We ran r²SCAN on ScCuAgF6 in C2/c and found that its dE_g/dP is -74.3 meV/GPa, its computed band gap volume deformation potential is 2.73 eV, its computed direct-gap volume deformation potential aV is 2.54 eV, its logarithmic volume derivative of the magnetic moment is 0.21 and its bulk modulus is 36.8 GPa. We ran r²SCAN on Ga2AuAgO4 in P-6m2 and found that its dE_g/dP is 14.1 meV/GPa, its computed band gap volume deformation potential is -2.32 eV, its computed direct-gap volume deformation potential aV is -4.70 eV and its bulk modulus is 164 GPa.